Simulation summary

Ga1 Ni1 Si1 in P4/nmm, tetragonal, (101) surface plane, sites: 1 / RPA, on RPBE's structures / hydrogen adsorption energy in the random phase approximation -0.35 eV
Ir1 Si1 Zr1 in Pnma, orthorhombic, (010) surface plane, sites: 2 / RPA, on RPBE's structures / hydrogen adsorption energy in the random phase approximation -0.94 eV / CO adsorption energy (RPA) -1.93 eV / RPA adsorption energy of H relative to that of CO 0.99 eV
Al3 Ru2 in I4/mmm, tetragonal, (001) surface plane, sites: 2 / RPA, on RPBE's structures / hydrogen adsorption energy in the random phase approximation 0.00 eV / CO adsorption energy (RPA) -0.34 eV / RPA adsorption energy of H relative to that of CO 0.33 eV